Crystal & Symmetry & Case & Method & Remark & Result \\
\hline
PdV(100) & Pnma & 9.2 Å thick film & HSE06 & - & WF 4.2 eV \\
Ru2BaO8 & P-1 & point defect N_{O} (site 3 of 3), 1 of 24 replaced & r2SCAN+rVV10 & - & ΔE_sub 2.4 eV \\
TiSi3C4 & P3m1 & point defect P_{C} (site 4 of 8), x_P = 3.12% & LDA & - & calculated largest eigenvalue gap in the neighborhood of the Fermi level 0.984 eV; calculated gap between the highest occupied and lowest unoccupied levels 0.000 eV \\
Ga3P2As & P63mc & point defect Cd_{Ga} (next to 1 As and 3 P), 1 of 24 replaced & r2SCAN+D3(BJ)-ATM & doubtful & net spin magnetization integrated over the cell 0.365 Bohr magnetons; maximum local spin moment 0.040 Bohr magnetons \\
IrLa2Ca(11-20) & R-3m & 8.3 Å thick film & r²SCAN & - & DOS within ~0.2 eV of EF 1.040 states/eV per atom \\
CaPt2In & P63/mmc & - & rev-vdW-DF2 & doubtful: it includes the strain energy of another functional's geometry & formation energy -0.7 eV atom⁻¹ \\
CrTl2NaCl6(11-20) & P-3m1 & 13.8 Å thick film & r²SCAN & - & electron affinity 4.5 eV \\
Pd13Fe3 & Amm2 & - & r²SCAN & - & unit-cell parameter a 7.683 Å; lattice parameter b 7.660 Å; lattice parameter c 7.919 Å \\
BiSnAu2(11-20) & P-6m2 & 8.9 Å thick film & HSE06 & - & WF 4.4 eV \\
InYSe3(11-20) & R3c & 3.5 Å thick film & r²SCAN & - & calculated band gap Eg 1.1 eV \\
RbCdCrCl6 & P312 & Ti substituting for Cr, 1 in 6 & PBEsol & - & ΔE_sub -1.9 eV \\
Nb4B2SnGe(11-20) & P-6m2 & 8.2 Å thick film & HISS & - & DOS within ~0.2 eV of EF 0.310 states/eV per atom \\
Ga2AuMgBa & Imm2 & - & optB88-vdW & doubtful: it includes the strain energy of another functional's geometry & formation energy -0.6 eV atom⁻¹ \\
TiHf7C8 & P4/mmm & point defect O_{i}^{0}, calculated in a cell of 32 atoms & r2SCAN+D3(BJ)-ATM & doubtful: the average over energy may be far from the value at the Fermi level itself, and can even change the other way & DOS within ~0.4 eV of EF 0.115 states/eV per atom \\
Ga3PtNb2 & P63/mmc & - & HSE06 & - & DOS within ~0.4 eV of EF 0.277 states/eV per atom \\
NiCaO3 & R-3c & - & PBEsol+DMFT & - & largest long-lived d-shell local moment in the paramagnetic state 0.000 Bohr magnetons; maximum equal-time d-shell moment 1.210 Bohr magnetons \\